When TeS₂ (C2, monoclinic) is calculated with OFR2, the calculated bandgap energy is 1.21 eV.
We ran DFT-r2SCAN on V₃W₅ (Im-3m, cubic) (biaxially strained by -1.5% in the (110) plane) and found that its volumetric mass density is 15.22 g cm⁻³, its avg. NN distance rNN is 2.640 Å, its shortest bond length from W to its first coordination sphere is 2.640 Å, its largest W–ligand distance in the first coordination shell is 2.697 Å and its out-of-plane strain normal to (110) is 1.635 %.
When VNi₂Si₂ (I4/mmm, tetragonal) (in the TaNi₂Si₂ lattice) is calculated with WC, the magnetic moment per atom is 0.18 μB/atom.
We ran DFT-r2SCAN on VCo3Ga4 (P4/mmm) and found that its cell volume per atom is 12.1 Å3/atom.
When BeZnGeTe4 (I-4) is calculated with DFT-PBEsol (remark: doubtful: the gap is so narrow that the bands may be inverted), the electron effective mass m* is 0.28 m_e.
When cubic Mg₂Ge is calculated with DFT-PBEsol, the bulk modulus B is 53 GPa. Experiment gives it a bulk modulus of 54.6 GPa (Voigt average from measured stiffnesses).
We ran DFT-PBEsol on ordered Hf₀.₅Ti₀.₅Zn (P4mm, tetragonal) (in the HfTiAg₂ lattice) (remark: doubtful: differences from other cells or methods may come from unequal k-meshes, smearings or other settings; without LO-TO splitting) and found that its highest Γ-point phonon frequency is 226 1/cm.
We ran PET-MAD-S 1.6 (machine-learned potential) on K₂ScF₅ (P4/mmm, tetragonal) and found that its isotropic shear modulus μ (Hill approximation) is 8.42 GPa, its modulus of elasticity (Hill average) is 22.78 GPa, its C11 is 41.52 GPa, its C12 is 5.30 GPa, its C13 is 9.13 GPa and its C33 is 133.3 GPa.
When BiGaO₃ (Pmc2₁, orthorhombic) is calculated with DFT-HSE06, the E_form is -1.50 eV per atom.
When BaScSe₂F (P4/mmm, tetragonal) is calculated with DFT-PBEsol, the minimum optical phonon frequency ω_min at the Γ point (imaginary modes negative) is 57.48 1/cm.
When Ti₃Mn (Immm, orthorhombic) (at a pressure of 3 GPa) is calculated with DFT-HSE06, the cell volume per atom is 14.8 Å3/atom.
We ran HISS on Cd4HgS3Te2 (R3m) (+6.75% shear strain between [11-20] and [1-100]) and found that its calculated bandgap energy is 0.46 eV.